Simulation summary

- TlSbCl6 in C2/c: r2SCAN+rVV10 occupation n_3p per Cl atom 5.4, barycentre of the filled part of the Cl 3p band referenced to the valence band edge E_v -1.43 eV